First-principles data

formula; case; functional; remark; ¹⁷O C_Q [MHz]
amorphous multicomponent oxide with In, Ga and Zn cations in a mole ratio of 3:1:2; "O atom (bonded to 1 In, 1 Ga and 1 Zn; 3.92 Å from the defect) at an O vacancy holding one H (charge -1; as H on metal; the missing O was bonded to 3 In; nearest metals In at 1.5 Å, In at 2.2 Å, Ga at 2.5 Å, In at 2.7 Å and In at 3.5 Å)"; LAK on r²SCAN geometries; "such values missed their lab check; a learned potential made the glass; it may ionize in a larger cell; metals trap two of the electrons, and in HSE06 such forms are almost never as stable as charge +1; includes a lasting rearrangement of the glass"; 4.88